{"formula": "a-InGaZnO4 (low density, 5.53 g/cc)", "case": "H atom (of a hydroxyl; nearest O at 0.974 and 1.80 Å; its O has Zn at 1.99 Å (which has 4 O), Zn at 2.05 Å (4 O), In at 2.50 Å (4 O)) at interstitial H (charge -1; as a hydroxyl; nearest metals Zn at 2.5 Å, Zn at 2.5 Å, In at 2.6 Å, Ga at 2.7 Å and Ga at 2.9 Å)", "xc": "LAK on r2SCAN geometries", "remark": "such values missed their lab check, which had only other elements; a learned potential made the glass; metals trap two of the electrons, and in HSE06 such forms are almost never as stable as charge +1", "²H quadrupolar coupling constant (C_Q) [MHz]": 0.261, "η (EFG)": 0.04}
{"formula": "amorphous ternary oxide containing indium and gallium in a mole ratio of 2 to 1", "case": "H atom (neighbours In at 1.90 Å (which has 5 O), In at 2.18 Å (5 O), In at 2.43 Å (5 O); nearest O at 2.76 and 2.77 Å) at an O vacancy holding two H (charge +2; as one H on metal and a hydroxyl; the missing O was bonded to 4 In; nearest metals In at 2.1 Å, In at 2.2 Å, In at 2.3 Å, In at 2.6 Å and In at 3.6 Å)", "xc": "DFT-r2SCAN", "remark": "such values missed their lab check, which had only other elements; a learned potential made the glass", "²H quadrupolar coupling constant (C_Q) [MHz]": 0.039, "η (EFG)": 0.40}